Relaxed structures from a DFT study of a Si vacancy near the interface of SiO2 on Si0.75Ge0.25(001) strained to Si

They can include metastable forms and reference structures, such as a clean host or a free molecule. Learned potentials proposed many of the starting structures, and made any amorphous part.

A periodic cell (Ge20H6O69Si112), relaxed in HSE06:
207
Lattice="10.8886 0 0 0 10.8886 0 0.5327 0.1803 30.2467" pbc="T T T"
O 2.823 8.189 0.177
O 8.329 2.713 0.276
Si 4.412 4.127 0.642
Si 1.666 7.093 0.609
Si 3.942 9.313 0.647
Si 1.286 1.272 0.718
Si 7.251 1.567 0.773
Si 7.467 7.378 0.783
Si 9.153 9.107 0.759
Si 9.447 3.779 0.855
Si 2.826 5.419 1.86
Si 2.822 0.027 1.982
Si 8.332 5.526 1.987
Si 0.1 8.194 1.973
Si 5.59 8.201 1.955
Si 5.683 2.77 2.057
Si 8.294 10.85 2.101
Si 0.058 2.604 2.184
Si 4.215 1.401 3.325
Si 1.514 4.067 3.323
Si 4.213 6.776 3.267
Si 1.471 9.54 3.348
Si 7.007 4.149 3.398
Si 9.708 6.806 3.394
Si 6.86 9.55 3.414
Si 9.619 1.276 3.52
Si 2.885 2.757 4.714
Ge 5.545 5.445 4.742
Si 2.875 8.167 4.654
Si 8.302 8.191 4.719
Si 8.32 2.758 4.775
Ge 0.154 5.403 4.768
Ge 0.126 10.812 4.837
Ge 5.512 10.912 4.79
Ge 1.526 1.382 6.142
Ge 1.552 6.827 6.137
Ge 6.946 6.84 6.149
Si 4.15 9.498 6.133
Ge 6.937 1.418 6.169
Si 9.673 4.048 6.182
Si 4.21 4.074 6.152
Si 9.612 9.483 6.199
Si 2.902 5.438 7.539
Si 8.31 5.423 7.512
Si 5.53 8.197 7.521
Si 11.011 8.152 7.523
Si 2.851 10.869 7.531
Si 8.296 10.905 7.546
Si 0.136 2.701 7.554
Si 5.557 2.756 7.553
Si 4.191 1.377 8.87
Si 9.644 1.37 8.938
Si 1.556 4.032 8.857
Si 6.962 4.082 8.899
Si 4.216 6.829 8.925
Si 9.656 6.789 8.859
Si 1.483 9.509 8.882
Si 6.891 9.562 8.861
Si 8.269 8.187 10.145
Ge 11.049 5.375 10.19
Si 2.901 2.722 10.283
Si 8.313 2.769 10.309
Ge 5.601 5.439 10.303
Si 2.841 8.195 10.278
Ge 10.997 10.831 10.306
Ge 5.52 10.919 10.286
Ge 1.477 6.771 11.649
Si 9.569 9.416 11.617
Ge 1.53 1.351 11.684
Ge 6.906 1.424 11.713
Si 4.238 4.071 11.699
Si 9.701 4.121 11.675
Ge 7.026 6.865 11.678
Si 4.154 9.556 11.688
Si 10.606 7.753 12.944
Si 11.033 2.729 13.03
Si 8.714 5.795 13.04
Si 5.565 8.227 12.993
Si 8.241 10.797 12.974
Si 2.898 5.433 13.056
Si 2.759 10.796 13.141
Si 5.633 2.874 13.168
Si 9.607 1.292 14.232
Si 1.191 9.216 14.271
Si 1.467 4.133 14.396
Si 7.197 4.348 14.448
Si 4.25 6.889 14.363
Si 6.952 9.451 14.421
Si 4.176 1.423 14.492
Si 10.847 10.708 15.562
Si 8.396 2.692 15.666
Si 2.737 8.133 15.669
Ge 10.965 5.488 15.85
Ge 5.793 5.764 15.824
Si 3.007 2.99 15.934
Si 8.318 8.12 15.889
Ge 5.59 10.896 15.883
O 1.066 0.804 16.274
Si 10.102 3.584 16.992
Si 3.917 9.61 17.033
Si 7.299 1.192 17.115
Si 4.218 4.612 17.062
Si 1.799 6.563 17.139
Si 9.394 9.757 17.112
Si 0.823 1.937 17.41
O 2.329 2.552 17.403
Ge 6.892 7.193 17.545
O 3.041 5.613 17.637
O 8.369 10.945 17.628
H 3.021 10.554 17.752
O 5.027 4 18.332
O 6.802 2.044 18.411
H 9.648 3.885 18.364
O 10.006 9.004 18.437
O 1.103 7.225 18.453
Si 5.271 8.582 18.609
O 0.339 1.187 18.758
Si 6.323 3.426 19.094
O 7.552 4.489 19.153
O 9.575 6.45 19.185
Si 10.629 7.695 19.174
Si 8.002 6.043 19.395
O 5.847 9.89 19.431
O 4.688 7.573 19.769
Si 10.935 1.248 20.343
O 5.841 3.114 20.587
O 9.348 1.202 20.714
O 11.036 8.157 20.668
O 0.684 2.625 20.863
Si 5.618 10.434 20.943
O 4.63 0.813 21.035
O 7.756 6.332 20.986
O 0.708 10.796 20.981
O 3.259 3.011 21.229
Si 4.548 7.7 21.382
Si 4.709 2.372 21.457
O 7.043 10.906 21.505
O 1.586 4.992 21.636
Si 10.931 9.461 21.615
Si 8.588 0.276 21.818
Si 1.779 3.373 21.775
O 3.032 7.3 21.759
O 4.939 9.223 21.787
O 9.352 9.742 21.859
O 5.524 6.701 22.183
Si 7.014 6.133 22.415
Si 2.313 6.098 22.565
O 6.974 4.578 22.88
O 5.202 2.56 22.987
O 0.772 9.186 23.019
O 8.692 0.983 23.258
O 1.512 2.833 23.27
O 3.454 5.276 23.362
O 7.702 6.981 23.611
O 1.308 6.71 23.661
Si 6.19 3.522 23.834
H 1.949 3.241 24.021
Si 0.65 8.085 24.188
O 10.005 7.783 24.503
Si 8.072 1.224 24.719
O 7.185 2.575 24.678
O 5.319 4.372 24.899
Si 3.904 5.133 24.894
Si 8.575 7.243 24.947
O 7.179 10.818 25.156
O 2.732 4.219 25.549
O 1.36 8.63 25.512
O 4.038 6.582 25.576
O 9.313 1.463 25.726
O 8.732 5.843 25.76
O 7.939 8.386 25.91
O 5.429 8.841 25.963
H 2.818 10.616 26.093
Si 6.869 9.576 26.159
O 0.752 2.695 26.394
Si 4.533 7.674 26.663
Si 2.135 9.451 26.665
Si 2.023 3.579 26.849
Si 10.144 2.245 26.86
O 9.353 3.624 27.208
Si 8.967 5.203 27.227
O 3.239 8.417 27.29
O 3.11 2.643 27.583
O 5.29 4.164 27.664
O 6.906 10.208 27.656
O 1.609 4.79 27.821
O 5.389 6.845 27.771
O 1.078 9.968 27.778
O 10.174 6.035 27.946
O 5.352 1.463 28.001
O 10.326 1.188 28.081
O 7.596 5.377 28.056
Si 4.558 2.842 28.264
Si 6.017 5.46 28.336
Si 6.146 0.251 28.737
Si 0.574 5.539 28.801
Si 11.011 10.782 28.794
O 9.918 9.76 29.429
O 1.387 6.731 29.526
H 7.723 7.313 29.597
O 5.111 10.208 29.563
O 7.217 0.955 29.711
O 4.404 3.152 29.846
O 10.914 4.47 29.869
O 5.769 5.379 29.941
H 2.381 2.401 30.003
O 0.954 0.375 30.087

A periodic cell (Ge20H6O69Si112, charge -2), relaxed in HSE06:
207
Lattice="10.8886 0 0 0 10.8886 0 0.5327 0.1803 30.2467" pbc="T T T"
O 2.841 8.259 0.154
O 8.333 2.78 0.262
Si 1.687 7.165 0.612
Si 3.96 9.377 0.645
Si 1.306 1.335 0.705
Si 4.433 4.162 0.654
Si 7.272 1.623 0.777
Si 7.484 7.447 0.793
Si 9.186 9.161 0.777
Si 9.441 3.841 0.878
Si 2.843 5.479 1.85
Si 2.844 0.102 1.973
Si 8.337 5.593 2
Si 0.133 8.264 1.987
Si 5.605 8.274 1.959
Si 8.322 0.03 2.102
Si 5.706 2.825 2.068
Si 0.064 2.659 2.178
Si 4.227 1.474 3.329
Si 1.516 4.142 3.311
Si 4.222 6.849 3.268
Si 7.01 4.222 3.412
Si 9.723 6.881 3.388
Si 1.495 9.627 3.356
Si 6.875 9.633 3.41
Si 9.629 1.353 3.532
Si 2.896 2.846 4.701
Si 2.895 8.252 4.663
Si 8.326 8.28 4.705
Ge 5.529 0.107 4.791
Si 8.332 2.841 4.787
Ge 0.168 5.493 4.765
Ge 5.554 5.531 4.754
Ge 0.149 10.904 4.845
Ge 1.538 1.496 6.144
Ge 1.556 6.925 6.143
Ge 6.966 6.946 6.136
Si 4.175 9.59 6.144
Ge 6.945 1.501 6.18
Si 4.2 4.166 6.154
Si 9.675 4.159 6.179
Si 9.632 9.569 6.192
Si 2.864 0.088 7.521
Si 8.313 0.091 7.541
Si 0.147 2.832 7.545
Si 5.563 2.861 7.546
Si 2.899 5.539 7.546
Si 8.329 5.554 7.51
Si 0.139 8.264 7.539
Si 5.567 8.292 7.529
Si 4.202 1.478 8.863
Si 9.649 1.487 8.887
Si 1.528 4.174 8.888
Si 6.947 4.228 8.867
Si 4.225 6.936 8.911
Si 9.673 6.91 8.884
Si 1.505 9.637 8.892
Si 6.951 9.621 8.895
Ge 5.548 0.112 10.249
Si 8.337 2.925 10.215
Si 8.321 8.268 10.249
Ge 10.982 0.084 10.28
Si 2.897 2.841 10.259
Ge 11.051 5.543 10.262
Ge 5.605 5.58 10.312
Si 2.872 8.304 10.274
Ge 6.909 1.604 11.576
Ge 1.536 1.475 11.663
Si 4.2 4.206 11.678
Si 9.608 4.284 11.661
Ge 1.465 7.005 11.712
Si 9.677 9.539 11.67
Si 4.22 9.638 11.686
Ge 7.079 6.875 11.764
Si 8.278 0.151 12.81
Si 11.045 2.956 12.926
Si 5.636 8.309 13.03
Si 5.566 2.919 13.082
Si 2.91 5.617 13.06
Si 2.821 10.921 13.087
Si 8.625 5.74 13.246
Si 10.733 8.017 13.172
Si 9.68 1.495 14.091
Si 4.107 1.548 14.335
Si 7.094 4.263 14.307
Si 1.411 9.406 14.265
Si 6.949 9.799 14.287
Si 1.402 4.358 14.376
Si 4.305 6.987 14.444
Si 10.706 10.704 15.321
Si 8.326 2.688 15.561
Ge 5.443 0.157 15.723
Si 2.878 3.005 15.738
Ge 5.856 5.699 15.79
Si 2.751 8.146 15.814
Si 8.721 9.587 15.834
Ge 10.905 5.582 16.025
Si 9.312 7.505 16.708
O 0.295 0.366 16.8
Si 7.258 1.079 16.922
Si 9.999 3.558 16.916
O 2.132 2.208 16.989
Si 4.286 4.441 16.959
Si 4.124 9.547 17.06
O 8.182 10.603 17.091
Si 1.898 6.404 17.292
Si 0.606 1.83 17.394
O 3.168 5.436 17.647
Ge 7.174 6.872 17.623
H 3.323 10.405 17.985
O 5.148 3.703 18.145
O 10.085 8.07 18.094
H 9.49 3.753 18.283
O 6.942 1.767 18.389
Si 5.563 8.446 18.566
O 1.335 6.764 18.799
O 0.468 1.623 18.993
Si 6.346 3.12 19.047
Si 10.731 7.162 19.263
O 7.555 4.152 19.374
Si 8.093 5.68 19.532
O 9.73 5.889 19.471
O 6.041 9.73 19.508
O 4.81 7.452 19.675
Si 10.872 1.218 20.445
O 5.692 2.823 20.484
O 10.912 7.995 20.637
O 9.257 1.093 20.691
O 0.591 10.64 20.822
Si 5.627 10.258 20.978
O 4.546 0.566 21.07
O 7.835 6.141 21.088
O 3.145 2.757 21.28
Si 4.578 7.516 21.272
Si 4.617 2.138 21.444
O 0.514 2.388 21.406
Si 10.833 9.332 21.516
O 3.049 7.089 21.612
O 6.966 10.842 21.663
Si 8.54 0.179 21.827
O 1.56 4.797 21.785
O 4.945 9.017 21.775
O 9.267 9.624 21.822
Si 1.761 3.184 22.012
O 5.517 6.514 22.116
Si 6.997 5.982 22.445
Si 2.339 5.986 22.551
O 6.937 4.429 22.905
O 0.71 9.115 22.924
O 5.167 2.404 22.953
O 8.772 0.886 23.262
O 3.498 5.226 23.383
O 1.747 2.742 23.561
O 1.376 6.696 23.633
O 7.605 6.863 23.672
Si 6.14 3.359 23.817
Si 0.623 8.037 24.113
H 2.134 3.304 24.234
O 9.981 7.67 24.408
Si 8.141 1.162 24.709
O 7.165 2.442 24.655
O 5.28 4.19 24.911
Si 3.957 5.098 24.906
Si 8.563 7.162 24.937
O 7.296 10.742 25.18
O 4.208 6.556 25.531
O 1.279 8.633 25.452
O 2.729 4.319 25.626
O 9.374 1.5 25.7
O 8.76 5.775 25.759
O 7.976 8.31 25.936
O 5.475 8.858 25.999
H 2.809 10.566 26.005
Si 6.941 9.535 26.196
O 0.779 2.754 26.463
Si 4.577 7.667 26.645
Si 2.112 9.417 26.593
Si 10.171 2.259 26.874
Si 2.059 3.62 26.916
Si 9 5.196 27.247
O 3.216 8.36 27.184
O 9.349 3.61 27.256
O 3.174 2.663 27.577
O 5.35 4.196 27.669
O 1.099 9.957 27.736
O 6.971 10.204 27.679
O 5.405 6.871 27.796
O 1.682 4.806 27.927
O 10.231 6.039 27.906
O 5.419 1.49 27.978
O 10.346 1.172 28.063
O 7.639 5.429 28.078
Si 4.622 2.866 28.264
Si 6.057 5.494 28.358
Si 6.196 0.275 28.736
Si 0.602 5.591 28.831
Si 11.062 10.785 28.778
O 9.974 9.782 29.435
O 1.386 6.816 29.527
O 5.133 10.253 29.544
H 7.745 7.394 29.602
O 7.253 0.993 29.711
O 4.458 3.176 29.841
O 10.905 4.55 29.896
O 1.042 0.416 30.025
H 2.385 2.492 30.006
O 5.802 5.412 29.954

A periodic cell (Ge20H6O69Si112, charge -1, net moment 1 μB), relaxed in HSE06:
207
Lattice="10.8886 0 0 0 10.8886 0 0.5327 0.1803 30.2467" pbc="T T T"
O 2.805 8.182 0.166
O 8.311 2.698 0.267
Si 4.398 4.119 0.649
Si 1.649 7.086 0.611
Si 3.925 9.303 0.644
Si 1.275 1.266 0.722
Si 7.235 1.556 0.779
Si 7.451 7.371 0.787
Si 9.141 9.1 0.763
Si 9.424 3.768 0.854
Si 2.808 5.411 1.864
Si 2.808 0.017 1.984
Si 8.309 5.511 1.989
Si 0.085 8.186 1.979
Si 5.571 8.193 1.955
Si 5.668 2.761 2.063
Si 8.278 10.84 2.107
Si 10.925 2.595 2.183
Si 4.199 1.392 3.329
Si 1.493 4.057 3.324
Si 4.194 6.77 3.274
Si 6.984 4.14 3.413
Si 9.688 6.79 3.389
Si 1.456 9.534 3.357
Si 6.84 9.539 3.417
Si 9.601 1.269 3.527
Si 2.864 2.747 4.715
Si 2.856 8.16 4.667
Si 8.28 8.17 4.714
Si 8.302 2.746 4.789
Ge 0.133 5.393 4.771
Ge 5.516 5.438 4.759
Ge 0.108 10.805 4.849
Ge 5.494 10.903 4.795
Ge 1.525 6.818 6.144
Si 4.136 9.494 6.146
Ge 1.511 1.379 6.155
Ge 6.919 1.4 6.182
Si 9.655 4.041 6.194
Si 4.169 4.067 6.167
Ge 6.927 6.832 6.162
Si 9.591 9.455 6.192
Si 5.534 2.752 7.549
Si 8.292 5.415 7.527
Si 10.983 8.136 7.536
Si 5.514 8.193 7.538
Si 2.83 10.86 7.547
Si 8.276 10.861 7.544
Si 11.012 2.7 7.57
Si 2.852 5.432 7.563
Si 9.634 1.329 8.91
Si 4.173 1.38 8.873
Si 1.494 4.053 8.917
Si 6.929 4.074 8.899
Si 4.187 6.822 8.925
Si 9.624 6.788 8.888
Si 1.457 9.493 8.892
Si 6.893 9.528 8.9
Si 8.224 8.118 10.225
Si 2.898 2.745 10.289
Si 8.309 2.728 10.255
Ge 10.93 5.359 10.289
Ge 5.616 5.491 10.302
Si 2.805 8.173 10.292
Ge 10.972 10.814 10.321
Ge 5.511 10.917 10.279
Ge 1.515 1.37 11.658
Ge 6.914 1.43 11.694
Si 4.269 4.096 11.687
Si 9.491 4.104 11.732
Ge 1.446 6.747 11.689
Si 9.549 9.399 11.652
Si 4.157 9.539 11.662
Ge 7.164 6.651 11.811
Si 5.602 8.175 12.917
Si 10.982 2.753 12.995
Si 10.734 7.9 13.043
Si 8.223 10.809 12.983
Si 5.75 2.973 13.146
Si 2.908 5.418 13.062
Si 2.849 10.887 13.111
Si 9.617 1.3 14.225
Si 1.324 9.338 14.246
Si 4.273 6.905 14.331
Si 1.522 4.041 14.381
Si 7.44 4.525 14.434
Si 6.85 9.498 14.389
Si 4.28 1.5 14.463
Si 9.289 6.454 14.518
Si 10.882 10.722 15.528
Si 2.784 8.167 15.647
Si 8.446 2.725 15.665
Ge 11.041 5.374 15.803
Ge 5.823 5.769 15.776
Si 8.201 8.158 15.782
Ge 5.577 10.938 15.838
Si 3.041 2.959 15.87
O 1.081 0.777 16.31
Si 10.163 3.542 17.018
Si 4.232 4.596 16.982
Si 3.931 9.65 17.03
Si 9.388 9.726 17.006
Si 7.308 1.195 17.06
Si 1.809 6.566 17.052
Si 0.886 1.929 17.425
O 2.398 2.527 17.373
O 3.049 5.606 17.542
Ge 6.858 7.213 17.52
O 8.369 10.916 17.54
H 3.01 10.566 17.75
O 5.03 3.988 18.27
O 9.992 8.964 18.335
O 6.825 2.029 18.383
H 9.716 3.891 18.383
O 1.098 7.189 18.384
Si 5.272 8.601 18.588
O 0.422 1.188 18.792
Si 6.325 3.419 19.036
O 7.547 4.491 19.11
O 9.571 6.437 19.145
Si 10.626 7.678 19.094
Si 7.992 6.048 19.346
O 5.882 9.883 19.438
O 4.658 7.603 19.753
Si 10.952 1.241 20.355
O 5.833 3.119 20.535
O 11.041 8.163 20.585
O 9.355 1.183 20.698
O 0.664 2.619 20.918
Si 5.624 10.435 20.934
O 4.631 0.812 21.009
O 7.763 6.322 20.952
O 0.709 10.788 21.007
O 3.255 3.006 21.205
Si 4.712 2.374 21.414
Si 4.545 7.712 21.362
O 7.037 10.922 21.523
Si 10.919 9.431 21.571
O 1.593 4.986 21.652
Si 8.595 0.254 21.797
Si 1.789 3.365 21.788
O 3.036 7.299 21.77
O 4.937 9.231 21.787
O 9.337 9.706 21.808
O 5.53 6.708 22.149
Si 7.019 6.135 22.377
Si 2.333 6.089 22.572
O 5.208 2.562 22.945
O 6.971 4.583 22.857
O 0.743 9.125 22.979
O 8.735 0.931 23.252
O 1.562 2.829 23.291
O 3.48 5.263 23.358
O 7.704 6.976 23.586
O 1.336 6.687 23.687
Si 6.198 3.512 23.799
H 2 3.254 24.032
Si 0.647 8.059 24.177
O 10.011 7.734 24.512
O 7.207 2.559 24.621
Si 8.087 1.206 24.695
O 5.33 4.334 24.891
Si 3.924 5.115 24.891
Si 8.562 7.225 24.932
O 7.178 10.816 25.149
O 1.352 8.653 25.484
O 2.739 4.222 25.555
O 4.07 6.566 25.566
O 9.317 1.455 25.714
O 8.692 5.827 25.754
O 7.936 8.382 25.888
O 5.426 8.838 25.963
H 2.822 10.611 26.106
Si 6.868 9.573 26.151
O 0.75 2.696 26.39
Si 4.536 7.664 26.658
Si 2.127 9.443 26.657
Si 10.142 2.237 26.852
Si 2.022 3.576 26.85
O 9.341 3.612 27.195
Si 8.954 5.191 27.22
O 3.225 8.393 27.267
O 3.108 2.634 27.577
O 6.903 10.204 27.648
O 5.283 4.16 27.662
O 1.606 4.78 27.828
O 5.39 6.84 27.772
O 1.066 9.95 27.77
O 10.171 6.023 27.919
O 5.347 1.456 27.998
O 10.325 1.175 28.068
O 7.591 5.362 28.063
Si 4.554 2.835 28.265
Si 6.011 5.452 28.342
Si 6.136 0.24 28.736
Si 0.558 5.531 28.799
Si 11.005 10.771 28.791
O 9.91 9.755 29.428
O 1.366 6.725 29.525
H 7.709 7.311 29.599
O 5.095 10.193 29.551
O 7.203 0.94 29.713
O 4.396 3.146 29.843
O 10.88 4.465 29.857
O 5.756 5.37 29.943
H 2.37 2.4 30.013
O 0.957 0.37 30.072

A periodic cell (Ge20H6O69Si112, charge -3, net moment 1 μB), relaxed in HSE06:
207
Lattice="10.8886 0 0 0 10.8886 0 0.5327 0.1803 30.2467" pbc="T T T"
O 2.841 8.215 0.157
O 8.344 2.737 0.273
Si 1.691 7.124 0.643
Si 4.441 4.136 0.684
Si 3.954 9.329 0.685
Si 1.331 1.316 0.756
Si 7.277 1.594 0.814
Si 7.508 7.416 0.845
Si 9.187 9.135 0.808
Si 9.454 3.793 0.904
Si 2.849 5.439 1.876
Si 2.846 0.048 2.013
Si 8.367 5.549 2.03
Si 0.125 8.223 2.007
Si 5.608 8.234 1.982
Si 5.714 2.796 2.097
Si 8.318 10.873 2.131
Si 0.068 2.611 2.211
Si 1.541 4.078 3.337
Si 4.228 6.81 3.29
Si 4.234 1.433 3.357
Si 7.038 4.177 3.438
Si 9.735 6.847 3.433
Si 1.499 9.562 3.385
Si 6.884 9.576 3.446
Si 9.624 1.306 3.562
Si 2.911 2.79 4.739
Si 2.902 8.191 4.68
Si 8.328 8.229 4.74
Ge 5.536 0.054 4.82
Si 8.34 2.793 4.811
Ge 0.185 5.426 4.787
Ge 5.561 5.477 4.769
Ge 0.142 10.838 4.865
Ge 1.545 1.42 6.168
Ge 6.96 1.455 6.212
Si 4.229 4.107 6.193
Si 9.695 4.087 6.211
Ge 1.585 6.851 6.173
Ge 6.979 6.873 6.173
Si 4.177 9.521 6.162
Si 9.624 9.52 6.238
Si 8.335 5.455 7.544
Si 5.567 8.228 7.545
Si 11.015 8.167 7.54
Si 2.87 10.895 7.543
Si 8.322 0.066 7.598
Si 0.159 2.75 7.578
Si 5.59 2.806 7.596
Si 2.935 5.471 7.593
Si 4.212 1.41 8.877
Si 1.557 4.082 8.905
Si 9.668 6.818 8.906
Si 1.489 9.531 8.877
Si 6.931 9.577 8.902
Si 9.658 1.464 8.985
Si 7.001 4.13 8.961
Si 4.287 6.855 8.97
Si 8.274 8.186 10.218
Ge 5.548 0.069 10.292
Si 2.928 2.759 10.29
Ge 11.024 5.393 10.267
Si 2.863 8.217 10.258
Ge 10.999 10.872 10.286
Si 8.379 2.893 10.421
Ge 5.704 5.514 10.407
Ge 1.512 6.815 11.649
Si 9.602 9.467 11.621
Ge 1.544 1.37 11.653
Ge 6.939 1.47 11.72
Si 4.281 4.097 11.706
Si 4.153 9.586 11.656
Si 9.684 4.3 11.909
Ge 7.19 6.86 11.899
Si 5.547 8.25 12.938
Si 11.043 2.73 12.992
Si 2.898 5.42 13.042
Si 10.706 7.876 12.953
Si 8.221 10.804 12.982
Si 2.787 10.839 13.105
Si 5.652 2.885 13.191
Si 8.95 6.054 13.673
Si 9.608 1.308 14.208
Si 1.255 9.291 14.208
Si 4.248 6.899 14.315
Si 1.533 4.028 14.378
Si 6.831 9.503 14.414
Si 4.191 1.414 14.464
Si 7.185 4.333 14.491
Ge 10.823 5.375 15.521
Si 8.192 7.939 15.531
Si 10.794 10.658 15.5
Si 2.709 8.108 15.616
Si 8.349 2.633 15.675
Ge 5.716 5.732 15.812
Ge 5.494 10.886 15.85
Si 3 2.9 15.85
O 0.965 0.625 16.412
Si 10.118 3.549 16.886
Si 1.647 6.452 16.909
Si 9.249 9.558 16.852
Si 4.127 4.547 16.978
Si 3.862 9.561 17.033
Si 7.243 1.093 17.051
O 2.315 2.454 17.329
Si 0.787 1.902 17.381
Ge 6.86 7.211 17.44
O 2.863 5.488 17.484
O 8.248 10.743 17.476
H 2.959 10.476 17.779
O 9.872 8.848 18.216
O 4.938 3.93 18.271
H 9.721 3.939 18.26
O 0.984 7.083 18.273
O 6.768 1.959 18.378
Si 5.259 8.541 18.567
O 11.214 1.302 18.82
Si 6.255 3.361 19
Si 10.538 7.6 18.993
O 7.47 4.44 19.082
O 9.506 6.352 19.148
Si 7.914 6.003 19.292
O 5.835 9.838 19.441
O 4.681 7.535 19.763
Si 10.88 1.246 20.369
O 5.779 3.078 20.519
O 10.989 8.14 20.468
O 9.285 1.165 20.722
O 7.687 6.289 20.914
Si 5.578 10.392 20.929
O 0.642 10.758 20.945
O 4.589 0.774 21.024
O 0.597 2.571 21.047
O 3.208 2.959 21.245
Si 4.677 2.338 21.415
Si 4.53 7.667 21.361
Si 10.869 9.382 21.477
O 6.986 10.872 21.551
O 1.553 4.938 21.723
Si 8.549 0.199 21.8
O 3.019 7.238 21.757
O 4.88 9.197 21.787
O 9.291 9.652 21.762
Si 1.756 3.318 21.859
O 5.514 6.704 22.206
Si 7.007 6.116 22.363
Si 2.32 6.056 22.599
O 6.96 4.563 22.845
O 5.198 2.536 22.941
O 0.718 9.065 22.874
O 8.729 0.844 23.268
O 1.583 2.798 23.378
O 3.475 5.24 23.382
O 7.739 6.943 23.565
O 1.345 6.687 23.719
Si 6.195 3.487 23.783
H 2.029 3.249 24.098
Si 0.648 8.081 24.139
O 10.017 7.775 24.516
O 7.221 2.54 24.591
Si 8.105 1.193 24.704
O 5.34 4.305 24.89
Si 3.948 5.108 24.908
Si 8.575 7.226 24.921
O 7.193 10.824 25.201
O 1.372 8.752 25.399
O 2.764 4.239 25.599
O 4.126 6.567 25.555
O 9.348 1.491 25.695
O 8.741 5.839 25.752
O 7.921 8.37 25.877
O 5.426 8.863 26.008
H 2.881 10.628 26.129
Si 6.88 9.575 26.194
O 0.777 2.72 26.425
Si 2.136 9.468 26.632
Si 4.54 7.666 26.671
Si 10.161 2.258 26.86
Si 2.051 3.593 26.9
O 9.354 3.631 27.196
Si 8.986 5.215 27.231
O 3.193 8.369 27.229
O 3.145 2.649 27.61
O 5.32 4.173 27.671
O 1.064 9.971 27.729
O 6.937 10.2 27.69
O 5.384 6.849 27.793
O 1.636 4.799 27.87
O 10.209 6.037 27.927
O 5.391 1.466 28.002
O 7.612 5.408 28.046
O 10.327 1.186 28.06
Si 4.601 2.846 28.289
Si 6.035 5.47 28.362
Si 6.174 0.259 28.776
Si 0.587 5.559 28.842
Si 11.054 10.808 28.796
O 1.399 6.756 29.549
O 9.984 9.803 29.47
O 5.123 10.225 29.582
O 7.238 0.981 29.736
H 7.747 7.326 29.662
O 4.466 3.156 29.862
O 10.898 4.497 29.889
O 1.077 0.455 29.998
O 5.799 5.382 29.957
H 2.434 2.506 30.11
